Simulation summary

At the rev-vdW-DF2 level, the atomic N adsorbate on the Ti5Si3 (0001) facet terminated by both Si and Ti (most favorable site of the most weakly adsorbed atom at a surface coverage of 10.4 N atoms per nm² (5 per supercell), the rest left on the surface) (remark: metastable, as a structure with one of the layer's atoms under the surface lies lower) shows a N vib. freq. (fixed host, min. of 3 modes) of 428 cm-1, a N vib. freq. (fixed host, 2nd highest of 3 modes) of 601 cm-1 and a N vib. freq. (fixed host, max. of 3 modes) of 753 cm-1.

At the rev-vdW-DF2 level, the saddle point for N migration into the Ni/Si-terminated (010) surface of NiSi (axes b < a < c, the most weakly bound atom of an adsorbed layer of 5.2 N atoms/nm² (3 per cell), with the others left on the surface, between its most stable site up to 2.15 Å deep and that 2.15 to 4.3 Å deep) shows a wavenumber ν̃ of the lower of two localised N modes across the path in a static lattice of 540 cm-1 and a frozen-host vibration frequency of the nitrogen atom for the harder of its two modes transverse to the path of 711 cm-1.

At the rev-vdW-DF2 level, subsurface interstitial N under the Si/Ti-terminated C54-TiSi2(131) surface (axes a < b < c, 1.4 N atoms/nm², most stable site up to 2.15 Å deep) shows a N vib. freq. (fixed host, min. of 3 modes) of 270 cm-1, a N vib. freq. (fixed host, 2nd highest of 3 modes) of 388 cm-1 and a N vib. freq. (fixed host, max. of 3 modes) of 717 cm-1.

At the rev-vdW-DF2 level, atomic N on the stepped Mo(321) surface (the most weakly bound atom of an adsorbed layer of 5.4 N atoms/nm² (3 per cell), with the others left on the surface, most stable site) shows a N vib. freq. (fixed host, min. of 3 modes) of 332 cm-1, a N vib. freq. (fixed host, 2nd highest of 3 modes) of 449 cm-1 and a N vib. freq. (fixed host, max. of 3 modes) of 580 cm-1.